Calculated properties

Formula & Space group & Case & Method & Result \\
\hline
Ta$_{2}$MoO$_{6}$ & P-31m, No. 162 & - & r2SCAN+U & calculated band gap 0.25 eV \\
BeAl$_{2}$SiN$_{4}$ & I-42m, No. 121 & - & r2SCAN & highest mode slope 3.6 cm-1/GPa; highest mode Gruneisen parameter 0.97; least Gruneisen parameter of modes from 50 cm-1 0.12; bulk modulus 219 GPa \\
half-Heusler ScNiBi & - & - & HSE06+SOC & undoped conductivity over relaxation time (300 K) 0.12 ×10¹⁸ per Ω m s; undoped conductivity over relaxation time (600 K) 1.7 ×10¹⁸ per Ω m s; undoped conductivity over relaxation time (900 K) 5.2 ×10¹⁸ per Ω m s \\
Sr$_{5}$Bi$_{2}$Te$_{2}$S$_{6}$ & P-3m1, No. 164 & at 600 kelvin & r2SCAN+rVV10 & lattice thermal conductivity 1.3 W/(m K); isotopically pure lattice thermal conductivity 1.3 W/(m K); lattice thermal conductivity in 100 nm grains 1.1 W/(m K); lattice thermal diffusivity 0.92 mm²/s; isochoric heat capacity 1.42 MJ/(m³ K); heat capacity weighted anharmonic linewidth percent of frequency 3.7 \\